{"compound": "tetragonal MnSbF₄", "space_group": "I4₁/amd", "method": "r²SCAN+U", "average Bader volume per Mn atom [Å3]": 11.5, "average Bader volume per Sb atom [Å3]": 18.4, "average Bader volume per F atom [Å3]": 16.2}
{"compound": "AuGaTe4", "space_group": "C2/m", "method": "r²SCAN+rVV10", "average Bader volume per Au atom [Å3]": 23.0, "average Bader volume per Ga atom [Å3]": 15.6, "average Bader volume per Te atom [Å3]": 30.4}
{"compound": "monoclinic CsKAuP", "space_group": "P2₁/m", "method": "r²SCAN+rVV10", "average Bader volume per Cs atom [Å3]": 35.9, "average Bader volume per K atom [Å3]": 22.4, "average Bader volume per Au atom [Å3]": 29.6, "average Bader volume per P atom [Å3]": 34.9}
{"compound": "monoclinic C₆H₈Mn₃O₁₀P₂", "space_group": "P2₁/c", "method": "r²SCAN+rVV10", "average Bader volume per Mn atom [Å3]": 11.3, "average Bader volume per H atom [Å3]": 6.5, "average Bader volume per C atom [Å3]": 8.1, "average Bader volume per P atom [Å3]": 3.5, "average Bader volume per O atom [Å3]": 16.4}
{"compound": "trigonal TiNi₂P₂", "space_group": "P-3m1", "method": "DFT (r2SCAN)", "average Bader volume per Ti atom [Å3]": 9.7, "average Bader volume per Ni atom [Å3]": 11.3, "average Bader volume per P atom [Å3]": 16.9}
{"compound": "triclinic ordered Ta₀.₂₅Nb₀.₇₅Mn₂", "space_group": "P1", "method": "DFT (r2SCAN)", "average Bader volume per Ta atom [Å3]": 17.0, "average Bader volume per Nb atom [Å3]": 16.0, "average Bader volume per Mn atom [Å3]": 13.7}
{"compound": "monoclinic Y₄Ni₁₁In₂₀", "space_group": "C2/m", "method": "DFT (r2SCAN)", "average Bader volume per Y atom [Å3]": 16.3, "average Bader volume per Ni atom [Å3]": 15.8, "average Bader volume per In atom [Å3]": 21.0}
{"compound": "Ba2MgWN4", "space_group": "Pmmn", "method": "DFT (r2SCAN)", "average Bader volume per Ba atom [Å3]": 25.0, "average Bader volume per Mg atom [Å3]": 5.8, "average Bader volume per W atom [Å3]": 12.6, "average Bader volume per N atom [Å3]": 18.7}
{"compound": "orthorhombic CaMnB₄", "space_group": "Cmmm", "method": "DFT (r2SCAN)", "average Bader volume per Ca atom [Å3]": 10.7, "average Bader volume per Mn atom [Å3]": 9.8, "average Bader volume per B atom [Å3]": 9.4}
{"compound": "monoclinic Ba₃Zn₂Al₄", "space_group": "C2/m", "method": "DFT (r2SCAN)", "average Bader volume per Ba atom [Å3]": 30.8, "average Bader volume per Zn atom [Å3]": 29.4, "average Bader volume per Al atom [Å3]": 27.7}
{"compound": "Y3CrPt12", "space_group": "P4/mmm", "method": "DFT (r2SCAN)", "average Bader volume per Y atom [Å3]": 12.1, "average Bader volume per Cr atom [Å3]": 9.7, "average Bader volume per Pt atom [Å3]": 18.3}
{"compound": "monoclinic RbBeCl₃", "space_group": "C2/m", "method": "r²SCAN+rVV10", "average Bader volume per Rb atom [Å3]": 27.2, "average Bader volume per Be atom [Å3]": 1.8, "average Bader volume per Cl atom [Å3]": 31.9}
{"compound": "SrCuMg(PO4)2", "space_group": "P-1", "method": "r²SCAN+U", "average Bader volume per Sr atom [Å3]": 16.8, "average Bader volume per Cu atom [Å3]": 9.0, "average Bader volume per Mg atom [Å3]": 5.0, "average Bader volume per P atom [Å3]": 2.7, "average Bader volume per O atom [Å3]": 14.3}
{"compound": "monoclinic Sc₃Zn₄Ga₂", "space_group": "C2/m", "method": "DFT (r2SCAN)", "average Bader volume per Sc atom [Å3]": 12.0, "average Bader volume per Zn atom [Å3]": 18.9, "average Bader volume per Ga atom [Å3]": 21.6}
{"compound": "monoclinic Ag₃PbBr₂F₆", "space_group": "C2/m", "method": "DFT (r2SCAN)", "average Bader volume per Ag atom [Å3]": 18.9, "average Bader volume per Pb atom [Å3]": 13.5, "average Bader volume per Br atom [Å3]": 30.2, "average Bader volume per F atom [Å3]": 15.2}
{"compound": "triclinic AgTeSe", "space_group": "P1", "method": "r²SCAN+rVV10", "average Bader volume per Ag atom [Å3]": 25.1, "average Bader volume per Te atom [Å3]": 33.0, "average Bader volume per Se atom [Å3]": 30.4}
{"compound": "C9H12N2O2S", "space_group": "P21", "method": "r²SCAN+rVV10", "average Bader volume per C atom [Å3]": 10.0, "average Bader volume per H atom [Å3]": 5.9, "average Bader volume per O atom [Å3]": 18.0, "average Bader volume per N atom [Å3]": 14.3, "average Bader volume per S atom [Å3]": 4.3}
{"compound": "orthorhombic RuCuAl", "space_group": "Cmmm", "method": "DFT (r2SCAN)", "average Bader volume per Ru atom [Å3]": 20.8, "average Bader volume per Cu atom [Å3]": 12.3, "average Bader volume per Al atom [Å3]": 5.4}
{"compound": "trigonal RbAgCeF₆", "space_group": "P312", "method": "DFT (r2SCAN)", "average Bader volume per Rb atom [Å3]": 27.8, "average Bader volume per Ag atom [Å3]": 21.1, "average Bader volume per Ce atom [Å3]": 15.9, "average Bader volume per F atom [Å3]": 18.2}
{"compound": "orthorhombic Sc₂NiPt", "space_group": "Amm2", "method": "DFT (r2SCAN)", "average Bader volume per Sc atom [Å3]": 11.2, "average Bader volume per Ni atom [Å3]": 21.0, "average Bader volume per Pt atom [Å3]": 27.2}
{"compound": "trigonal ordered CsNpSe₀.₅S₁.₅", "space_group": "P3m1", "method": "r²SCAN+rVV10", "average Bader volume per Cs atom [Å3]": 36.7, "average Bader volume per Np atom [Å3]": 21.8, "average Bader volume per Se atom [Å3]": 35.8, "average Bader volume per S atom [Å3]": 32.2}
{"compound": "rhombohedral Zr₂Rh₃Si", "space_group": "R-3m", "method": "DFT (r2SCAN)", "average Bader volume per Zr atom [Å3]": 13.8, "average Bader volume per Rh atom [Å3]": 18.2, "average Bader volume per Si atom [Å3]": 13.0}
{"compound": "monoclinic C₈H₁₉AlCl₂N₂", "space_group": "P2₁", "method": "r²SCAN+rVV10", "average Bader volume per N atom [Å3]": 11.8, "average Bader volume per H atom [Å3]": 6.8, "average Bader volume per Al atom [Å3]": 4.3, "average Bader volume per C atom [Å3]": 8.4, "average Bader volume per Cl atom [Å3]": 34.6}
{"compound": "Hf3TaN", "space_group": "Pmn21", "method": "DFT (r2SCAN)", "average Bader volume per Hf atom [Å3]": 16.8, "average Bader volume per Ta atom [Å3]": 26.5, "average Bader volume per N atom [Å3]": 11.0}
{"compound": "hexagonal ordered Hf₀.₅Zr₀.₅Mn₂", "space_group": "P6₃mc", "method": "DFT (r2SCAN)", "average Bader volume per Hf atom [Å3]": 16.4, "average Bader volume per Zr atom [Å3]": 15.6, "average Bader volume per Mn atom [Å3]": 16.3}
{"compound": "monoclinic TiNb₄Al", "space_group": "P2₁/m", "method": "DFT (r2SCAN)", "average Bader volume per Ti atom [Å3]": 11.8, "average Bader volume per Nb atom [Å3]": 19.2, "average Bader volume per Al atom [Å3]": 16.3}
{"compound": "NaCdIrCl6", "space_group": "P-31c", "method": "r²SCAN+rVV10", "average Bader volume per Na atom [Å3]": 9.4, "average Bader volume per Cd atom [Å3]": 16.1, "average Bader volume per Ir atom [Å3]": 14.8, "average Bader volume per Cl atom [Å3]": 28.4}
{"compound": "triclinic TlBi₂Br₇", "space_group": "P-1", "method": "r²SCAN+rVV10", "average Bader volume per Tl atom [Å3]": 32.3, "average Bader volume per Bi atom [Å3]": 22.6, "average Bader volume per Br atom [Å3]": 36.6}
{"compound": "BaGa2Te4", "space_group": "Cccm", "method": "r²SCAN+rVV10", "average Bader volume per Ba atom [Å3]": 29.0, "average Bader volume per Ga atom [Å3]": 17.0, "average Bader volume per Te atom [Å3]": 44.2}
{"compound": "monoclinic BaRh₄S₈", "space_group": "C2/m", "method": "DFT (r2SCAN)", "average Bader volume per Ba atom [Å3]": 25.1, "average Bader volume per Rh atom [Å3]": 14.1, "average Bader volume per S atom [Å3]": 19.5}
{"compound": "hexagonal Sc₃Ru₃GeAs₂", "space_group": "P-62m", "method": "DFT (r2SCAN)", "average Bader volume per Sc atom [Å3]": 10.3, "average Bader volume per Ru atom [Å3]": 19.2, "average Bader volume per Ge atom [Å3]": 14.1, "average Bader volume per As atom [Å3]": 21.3}
{"compound": "triclinic C₄H₄ClCuN₂S", "space_group": "P-1", "method": "r²SCAN+rVV10", "average Bader volume per Cu atom [Å3]": 14.3, "average Bader volume per C atom [Å3]": 9.1, "average Bader volume per N atom [Å3]": 13.1, "average Bader volume per H atom [Å3]": 4.7, "average Bader volume per S atom [Å3]": 24.3, "average Bader volume per Cl atom [Å3]": 32.4}